Calculated properties

- InSc2N3 (space group P-3m1): PET-MAD-S 1.6+D3(BJ) (machine-learned potential) formation energy per atom -1.54 eV per atom
- Cd4HgTe5 (space group R3m): PET-MAD-S 1.6 (machine-learned potential) formation energy per atom -0.51 eV per atom
- Pb2SSe, atomically thin sheet: PET-OMat-S (machine-learned potential) formation energy per atom -0.49 eV per atom
- InAlO3 (space group P63/mmc): PW91 formation energy per atom -2.30 eV per atom
- HfSnO4 (space group Pmmn): AM05 (remark: doubtful: it includes the strain energy of another functional's geometry) formation energy per atom -2.53 eV per atom
- Ta2NbWAl12 (space group Pmmm): DFT (PBE) (remark: doubtful: it includes the strain energy of another functional's geometry) formation energy per atom -0.29 eV per atom
- Mg2ZnO3 (space group Immm): DFT (PBEsol) formation energy per atom -2.43 eV per atom
- YNbO4 (space group P-4m2): SevenNet-l3i5 (machine-learned potential) formation energy per atom -2.85 eV per atom
- NbSnS3Se (space group P3m1): PBE+D3(BJ) formation energy per atom -0.72 eV per atom
- GaB3SbP3 (space group R3m): DFT (PBEsol) formation energy per atom 0.02 eV per atom
- Mo2S3Se (space group Pmn21): r²SCAN+rVV10 (remark: doubtful: it includes the strain energy of another functional's geometry) formation energy per atom -0.97 eV per atom
- Ge2SbInTe5 (space group P3m1): rVV10 formation energy per atom -0.14 eV per atom